First-principles data

## Y3Co2Ge3 [Cmcm], neutral yttrium vacancy, 4c site (0, 0.14, 0.25), under Y-rich conditions
r²SCAN results
formation energy: 3.14 eV

## RbOH·H2O [Cmc21], N on O's site, site 4a at 0 0.47 0.1
r²SCAN with HSE06 band edges results
zero phonon line (electron capture at charge 0): 3.88 eV
relaxation energy (electron capture at charge 0): 2.62 eV
mean phonon energy (electron capture at charge 0): 100 meV
lower bound on the Huang Rhys factor (electron capture at charge 0): 26.2
classical barrier to nonradiative capture (electron capture at charge 0): 0.15 eV
emission peak if radiative (electron capture at charge 0): 1.26 eV

## GdP5 (10-1) surface [P21/m], P-terminated, with GdP2 beneath
r²SCAN results
moment within spheres of topmost atoms (Gd): 7.02 μB

## palladium(II) selenate [C2/c], palladium vacancy
r²SCAN with HSE06 band edges results
remark: further charges may be stable
transition level above valence band (-1/-2): 2.08 eV
transition level below conduction band (-1/-2): 1.22 eV

## MoP2 [Cmc21], (100) surface, ending in MoP2 over MoP2
r²SCAN results
work function: 4.31 eV

## thallium lead triiodide (001) surface [Cmcm], terminated by a half-occupied layer of TlI, with I beneath, from the bulk band edges
HSE06 results
ionization potential: 6.29 eV

## Sr2BiInSe5 (100) surface [Cmc21], Sr2BiInSe5-terminated, with Sr2BiInSe5 beneath
r²SCAN+rVV10 results
tensile surface stress averaged over directions: 0.1 N/m

## SrPdSn3 (112) surface [I4mm], Pd-terminated, with SrSn2 beneath
r²SCAN results
work function: 3.83 eV

## beta-Ga2O3 [C2/m], Ge on Ga's site next to Hf on Ga's site
HSE06 results
net spin moment (charge +2): 0 μB

## YTiSi [P4/nmm], (101) surface, ending in Si over Ti
r²SCAN results
work function: 4.50 eV

## La2Al2I [P63/mmc]
r²SCAN+rVV10 results
nearest neighbours (Al–Al): 2.54 Å
nearest neighbours (La–Al): 3.22 Å
nearest neighbours (La–I): 3.43 Å

## Bi4Ge3O12 [I-43d], interstitial Ge
HSE06 results
transition level above valence band (+4/+2): 2.06 eV
transition level below conduction band (+4/+2): 2.90 eV
transition level above valence band (+2/0): 2.85 eV
transition level below conduction band (+2/0): 2.11 eV
transition level above valence band (0/-2): 3.79 eV
transition level below conduction band (0/-2): 1.16 eV

## wurtzite GaN [P63mc], B on Ga's site next to In on Ga's site
HSE06 results
remark: shallow levels aren't counted
highest stable charge: 1 e
lowest stable charge: 0 e

## Y5Ir2O12 (001) surface [C2/m], terminated by a half-occupied layer of Ir, with 2 O beneath
r²SCAN results
work function: 5.82 eV

## Ba2Al2O5 [Imma], oxygen interstitial, at the defect's most favorable μ limit
r²SCAN with HSE06 band edges results
remark: further charges may be stable; The perfect crystal gains by a distortion that a defect or a carrier set off in another calculation, so it is probably unstable at 0 K, and these numbers are for the undistorted form
formation energy with Fermi level at valence band top (charge -1): 1.96 eV
formation energy with Fermi level at valence band top (charge -2): 3.50 eV

## Mg2PN3 (110) surface [Cmc21], N-terminated, with MgPN beneath, from the bulk band edges
HSE06 results
ionization potential: 6.05 eV

## ScInS2 [R-3m], sulfur vacancy
DD-RSH-CAM results
transition level above valence band (+2/0): 0.62 eV
transition level below conduction band (+2/0): 0.26 eV

## Ba2Sn3O8 [C2/m], barium vacancy
HSE06 results
transition level above valence band (-1/-2): 1.38 eV
transition level below conduction band (-1/-2): 2.49 eV

## Ce3Ni2Sn7 [Cmmm], (001) surface, ending in CeNi2Sn4 over Ce2Sn3
r²SCAN results
work function: 4.21 eV

## Mg2Al4Si5O18 (111) surface [Cccm], terminated by a half-occupied layer of O, with MgO beneath, from the bulk band edges
HSE06 results
electron affinity: 2.15 eV

## calcium zirconium trioxide (0001) surface [R-3], Ca-terminated, with 3 O beneath, from the bulk band edges
HSE06 results
electron affinity: -1.37 eV

## Cu2CdGeTe4 [I-42m], (110) surface, ending in CdGeTe2 over Te, from the bulk band edges
HSE06 results
ionization potential: 5.44 eV

## BeCdGe2P4 [I-4], antimony-for-germanium substitution, site multiplicity 2, Wyckoff letter b, coordinates 0, 0, 0.5
r²SCAN with HSE06 band edges results
zero phonon line (hole capture at charge 0): 1.11 eV
relaxation energy (hole capture at charge 0): 0.26 eV
mean phonon energy (hole capture at charge 0): 34 meV
lower bound on the Huang Rhys factor (hole capture at charge 0): 7.5
classical barrier to nonradiative capture (hole capture at charge 0): 0.70 eV
emission peak if radiative (hole capture at charge 0): 0.85 eV

## WCo3 [P-6m2], In in dilute solid solution
r²SCAN results
remark: it replaces Co; Another defect let the crystal relax to a form that is 4 meV per atom lower, so the crystal may be unstable, though in a metal so small a gain may come from the sampling of k-points; with a chemical potential of 0.0 eV for the replaced atom
heat of solution from its element: 0.01 eV